Computed values

compound	space group	theory	theoretical bandgap [eV]	measured
SiO2	I-42d	HISS	8.55	SiO2 (quartz, P3121): band gap = 9.0 eV (approximate)